formula, space group, case, expt., theory, remark, result
InWTi2, Fm-3m, "(110) slab, slab: large", -, RPBE, -, H adsorption energy (RPBE) -1.00 eV; Cl adsorption energy (RPBE) -2.15 eV; RPBE adsorption energy difference E_ads(H) − E_ads(Cl) 1.15 eV
BiTbSe3, R3m, -, -, DFT-HSE06, 4f levels left out, calculated band gap 1.58 eV
Co2Si-type SnPd2, -, (100) slab, -, DFT-r2SCAN, -, γ_surf 1.05 J m⁻²
Ga3CuAs2Te2, P-4m2, -, -, "HSE06 with spin-orbit coupling where it matters, at 300 K", -, "m*_DOS,h (HSE06) 0.28 m_e"
HfYN2, R-3m, -, -, DFT-PBEsol, -, bulk modulus B_0 226 GPa
ScRu2, P63/mmc, -, -, r2SCAN+rVV10, -, shear modulus μ 55 GPa; E 152 GPa
Ni9Mg2Pr, R-3m, (10-17) slab, -, DFT-r2SCAN, -, γ_surf 1.93 J m⁻²
AlBe3Ta2, P6_3/mmc, -, -, DFT-r2SCAN, -, calculated density 9.21 g/cm^3; energy above the lowest-energy combination of other phases -10 meV atom⁻¹; cohesive energy (E_coh) 5.47 eV per atom; density of states at the Fermi energy 0.53 per eV per atom
Y5Te7, C2/m, -, -, DFT-r2SCAN, -, degree of elongation of the equilibrium particle shape 1.01; equilibrium morphology flatness 1.157; largest {hkl} Wulff area fraction 57 %; Wulff-shape surface energy Σγ_hkl A_hkl/ΣA_hkl 0.42 J m⁻²; ΔE_f (5 nm particle) -1.525 eV per atom; Wulff shape sphericity Ψ 0.84
β-HfNBr, R-3m, -, -, evGW0, -, calculated band gap 3.30 eV
Cu2AgPS4, Pmn2_1, -, -, DFT-r2SCAN, -, E_b (hydrogenic donor) 40.2 meV; donor Bohr radius 18.8 Å; static relative permittivity ε_r screening a point charge 9.5
Cd3Cs2Te4, Ibam, -, "band gap 2.45 eV (single crystal, direct, undoped)", DFT-HSE06, -, calculated smallest valence-to-conduction band separation at the same k-point 2.49 eV
Bi2O5Te, Aem2, -, -, r2SCAN+rVV10, -, magnetic moment 0.00 μB/atom
ZnBa4, I4/mmm, -, -, DFT-r2SCAN, -, magnetic moment 0.00 μB/atom
SnIn2S, I-42d, point defect Na_i, -, a hydrogen-like model (on r2SCAN+rVV10's band mass), a hydrogen-like estimate, donor ionization energy ΔE_D from the conduction band edge 0.00 eV; distance of the deepest charge transition level from the closer band edge 0.00 eV
Al5Zn12La2, R-3m, (11-20) slab, -, DFT-r2SCAN, -, γ_surf 0.92 J m⁻²